Simulation summary

Compound	System	Method	Remark	0/-1 CTL referenced to the 4H-SiC VBM [eV]
hydrogen interstitial near the interface of nitrided SiO$_{2}$ on polar 4H-SiC surfaces	4.9 Å into the 4H-SiC from interface 1, the Si face, (0001), of 4H-SiC against nitrided SiO2, bonded to 1 C + 1 Si at charge +1, bonded to 2 Si at charge -1	r2SCAN	one site in one model; a metastable level in HSE06; its depth differs with its charge; the same calculation in HSE06 missed its lab check	0.87